Calculated properties

[AM05] SnCuU (#194), biaxially strained by +1% in the (0001) plane: density of states within about 0.2 eV of the Fermi level = 1.404 states/eV per atom, spin polarisation near the Fermi level = 38.38 %, largest spin moment on one atom = 2.331 μB